1. LiGdTe2 [R-3m]: r²SCAN bulk elastic modulus 33 GPa
2. (100)-oriented PtAg₃ surface [Pm3̄m, no. 221]: r²SCAN E_surf 1.28 J m-2
3. KAlSb4 [Pnma]: strained cells' stresses (r2SCAN) longitudinal modulus used as AMSET input 46 GPa
4. Ti₃Ni₄Al₂ [I4/mmm, no. 139]: r²SCAN mean atomic volume 13.1 Å³ per atom
5. Ho3As2S [Immm]: r2SCAN+rVV10 heat of formation -2.03 eV atom⁻¹
6. Cs3Rb(O2)4 [I-42m]: r²SCAN G-modulus 3 GPa, elastic modulus (E) 8 GPa
7. pyrochlore Y2Ge2O7 [Fd-3m]: r2SCAN with independent particles and HSE06's gap, where absorption reaches 1 per μm (remark: by direct transitions alone, 0.41 eV above the indirect gap) photon energy at which the absorption coefficient reaches 1 μm⁻¹ 5.60 eV
8. CsAgTe₃ [C2/c, no. 15]: HSE calculated energy gap 0.69 eV